Simulation summary

Crystal & Symmetry & Method & Result & measured \\
\hline
SrPd2Be2 & I4/mmm & DFT-PBEsol & magnetic moment per atom 0.00 μB per atom & - \\
orthorhombic ISbSe & Pnma & r2SCAN, of the electrons alone & Δn 0.918; refractive index (RI) 3.128 & - \\
marcasite-type RuAs2 & Pnnm & r2SCAN+rVV10 & mass density 8.31 g/cc; decomposition energy ΔEd (compound minus competing phases) -143 meV atom⁻¹; cohesive energy per atom 4.74 eV atom⁻¹ & density 8.364 g/cm³ (loellingite, 298 K) \\
trigonal BaBeGeO₄ & P3 & DFT-r2SCAN & magnetic moment per atom 0.00 μB per atom & - \\